DFT results

Compound & Space group & Case & Functional & Calculated widest gap near the Fermi level [eV] & Calculated gap between filled and empty levels [eV] \\
\hline
2H-CuAlO2 & P63/mmc & Hg substituting for Al, under -1% of biaxial strain in the (0001) plane, 1 in 8 & PBEsol & 1.331 & 0.000 \\